Computed values

According to CCSD(T)//ωB97X-D3(BJ), the gas-phase dissociative electron attachment e⁻ + SiMeI3 → SiI3 + CH3⁻ (remark: not checked against measurements) has a thermochemical threshold at 0 K of 3.56 eV. At the ωB97M-V//ωB97X-D3(BJ) level, the gas-phase dissociative ionization e⁻ + GaEt2Cl → GaEt2 + Cl⁺ + 2 e⁻ (remark: not checked against measurements) shows a thermochemical threshold at 0 K of 17.72 eV.